Calculated properties

With r2SCAN, we obtain for a (100)-oriented film of Ni8Pt2Fe (thickness ≈ 12 Å, indices referred to the ordered cell, Co substituted for the outermost Pt) a work function φ of 4.34 eV.

With WC, we obtain for the MoW2Nb (1 1 0) surface [F-43m, #216] (d_slab = 11.2 Å) a work function φ of 4.36 eV.

With optB86b-vdW, we obtain for a 2D sheet of PtSnTaS6 [Cm, #8] (2-layer-thick film) a work function φ of 5.41 eV.

With HSE06, we obtain for the In4AuNi2 (10-11) surface [R-3m, #166] (d_slab = 10.7 Å) a work function φ of 3.89 eV.